{"compound": "K2TaAlO6", "space_group": "Fm-3m", "system": "-1.5% uniaxial strain along [001]", "method": "PET-OMat-S (machine-learned potential)", "volume per atom [Å3/atom]": 12}
{"compound": "LaCuS3", "space_group": "R-3c", "method": "MACE-MPA-0 (machine-learned potential)", "volume per atom [Å3/atom]": 20}